{"formula": "CaLa2TiO6", "sg": "C2/m, monoclinic", "xc": "r2SCAN", "me* [m₀]": 1.58}
{"formula": "ScGaAlN3", "sg": "P3m1", "xc": "TM", "me* [m₀]": 0.47}
{"formula": "ordered Mg0.4Zn0.6O", "sg": "R3m, rhombohedral", "xc": "r2SCAN", "me* [m₀]": 0.28}
{"formula": "Bi2InTe2Se2Cl", "sg": "Cm, monoclinic", "xc": "MS-PBEl", "me* [m₀]": 0.21}
{"formula": "ordered Cs0.2Rb0.8I0.8Cl0.2", "sg": "Immm, orthorhombic", "xc": "r2SCAN+D3(BJ)-ATM", "me* [m₀]": 0.37}
{"formula": "Rb2KInI4", "sg": "P2/m, monoclinic", "xc": "PBEsol", "remark": "doubtful", "me* [m₀]": 0.49}
{"formula": "CdMgZnSSe2", "sg": "Cc, monoclinic", "xc": "PBEsol", "me* [m₀]": 0.14}
{"formula": "Sn3ZnO4", "sg": "Pm, monoclinic", "xc": "PBEsol", "me* [m₀]": 0.50}